First-principles data

RPBE//rev-vdW-DF2 gives SiCl2 adsorbed on Si-terminated IrSi(011) (axes b < a < c) (remark: the same calculation in rev-vdW-DF2 missed its lab check; some starts fell apart, so it may be short-lived) an adsorption energy E_ads (negative = bound) of -2.25 eV and a formation energy relative to HCl(g), SiH4(g) and H2(g) of -2.33 eV. r2SCAN+rVV10//rev-vdW-DF2 predicts that MoOI4 adsorbed on Si-terminated Mo5Si3(110) (remark: the same calculation in rev-vdW-DF2 missed its lab check; some starts fell apart, so it may be short-lived) has an adsorption energy E_ads (negative = bound) of -4.91 eV and an energy of formation from Mo(s), HI(g), H2O(g) and H2(g) of -5.80 eV. RPBE-D3//r2SCAN+rVV10 gives C2H6 adsorbed on hydroxylated hexagonal La2O3(0001) with 10.0 OH per nm² (molecularly adsorbed at 0.83 per nm²) (remark: not checked against measurements; one of several forms of this termination; the surface is metastable, as it has a lower form) an adsorption energy (negative if bound) of -0.33 eV. HSE06-D3//r2SCAN+rVV10 gives fluorinated α-Al2O3(0001) (15.3 bridging F/nm²) with adsorbed BF3 (molecularly adsorbed at 0.73 per nm²) (remark: not checked against measurements) an adsorption energy (negative if bound) of -0.20 eV.